First-principles data

Formula; System; Method; Remark; Result
pristine Cu(111); "reaction [C5H4N]* + Ru(dmbd)(CO)3 → [C5H4N]Ru(dmbd)(CO)2* + CO (Ru(dmbd)(CO)3 = tricarbonyl(2,3-dimethylbutadiene)ruthenium) at a full inhibitor layer of pyridine (bound by pyridine → C5H4N* + ½ H2; 4.7 per nm²), 1.48 nm² slab cell, gas phase at 10 Pa"; transition-state theory on r²SCAN+rVV10; "not checked against measurements; from a constrained structure, not a true saddle; with estimated vibrations"; "Arrhenius activation energy of the reaction from the adsorbed state (250 °C) 3.16 eV; log10 of the prefactor of the reaction from the adsorbed state in s⁻¹ (250 °C) 11.1; log10 of the rate constant of the reaction from the adsorbed state in s⁻¹ (250 °C) -19.4; log10 of the reaction probability per collision (250 °C) -33.9"
amorphous HfO2 with 6.7 OH/nm²; "reaction [C5H13O2Si]* + HfCp(NMe2)3 → NMe2* + [C5H13O2Si]Hf(C5H5)(NMe2)2* (HfCp(NMe2)3 = (cyclopentadienyl)tris(dimethylamido)hafnium) at a full inhibitor layer of trimethoxy(propyl)silane (bound by Si(nPr)(OMe)3 + H* → SiC5H13O2* + CH4O; 2.5 per nm²), 1.19 nm² slab cell, gas phase at 10 Pa"; transition-state theory on optB88-vdW//r²SCAN+rVV10; "not checked against measurements; from a constrained structure, not a true saddle; one patch of a glass that a learned potential made; with estimated vibrations"; "Arrhenius activation energy of the reaction from the adsorbed state (250 °C) 3.09 eV; log10 of the rate constant of the reaction from the adsorbed state in s⁻¹ (250 °C) -21.7; log10 of the reaction probability per collision (250 °C) -33.0"
amorphous Ta2O5 with 4.7 OH per nm²; "reaction O-H* + HfCl4 → O-HfCl3* + HCl at a full inhibitor layer of (dimethylamino)trimethylsilane (bound by SiMe3(NMe2) + H* → SiC3H9* + C2H7N; 3.9 per nm²), less one molecule per cell,, 1.27 nm² cell, gas at 10 Pa"; transition-state theory on rev-vdW-DF2//r²SCAN+rVV10; "not checked against measurements; one patch of a glass that a learned potential made; the slab has a lower form; with estimated vibrations"; "Arrhenius activation energy of the reaction from the adsorbed state (250 °C) 0.92 eV; log10 of the rate constant of the reaction from the adsorbed state in s⁻¹ (250 °C) 4.3; log10 of the reverse rate constant in s⁻¹ (250 °C) 11.9; log10 of the reaction probability per collision (250 °C) -7.7"
amorphous-like RuO2 layer on Ru(0001) with 3.8 surface OH per nm² (modelling Ru's native oxide); "reaction [C6H6N]* + Ru(tmm)(CO)3 → [C6H6N]Ru(tmm)(CO)2* + CO (Ru(tmm)(CO)3 = tricarbonyl(trimethylenemethane)ruthenium) at a full inhibitor layer of aniline (bound by aniline + OH* → C6H6N* + H2O; 3.8 per nm²), 1.57 nm² slab cell, gas phase at 10 Pa"; transition-state theory on rev-vdW-DF2//r²SCAN+rVV10; "not checked against measurements; from a constrained structure, not a true saddle; its electronic state is in doubt; one patch of a glass that a learned potential made; with estimated vibrations"; "Arrhenius activation energy of the reaction from the adsorbed state (250 °C) 3.63 eV; log10 of the rate constant of the reaction from the adsorbed state in s⁻¹ (250 °C) -22.6; log10 of the reaction probability per collision (250 °C) -37.4"